First-principles data

| crystal | space group | system | functional | result |
|---|---|---|---|---|
| magnesium beryllium zinc selenide MgBeZnSe$_3$ | P3m1, trigonal | +3.6% shear strain between [1-100] and [0001] | N12 | calculated direct gap E$_g$,dir 2.137 eV |
| FePtNi$_2$ intermetallic | P4/mmm, tetragonal | - | HSE06 hybrid DFT | elastic stiffness c13 127.3 GPa; elastic stiffness c33 103.3 GPa; elastic stiffness c44 114.1 GPa; maximum local spin moment 3.623 μ_B; VRH Poisson's ratio 0.287; isotropic aggregate V$_P$ 4.288 km/s |
| Ga$_5$PAs$_4$ | I$\bar{4}$m2, tetragonal | - | HISS | volume 21.9 Å^3/atom |
| LaGaTeSe | Pmc2$_1$, orthorhombic | - | HSE06 hybrid DFT | frequency of the highest optical mode at Γ in the computed cell 206.5 cm⁻¹; energy of mixing ΔE$_{mix}$ (reference states: LaGaSe$_2$ and LaGaTe$_2$, both in space group Pmc21) -1.316 meV/atom |